{"compound": "barium sulfide (100) grown on thallium indium disulfide (0001)", "method": "r2SCAN+rVV10", "work of separation [J m⁻²]": 0.246, "closest atomic contact across the interface [Å]": 3.44, "interface dipole Δ [eV]": -0.354}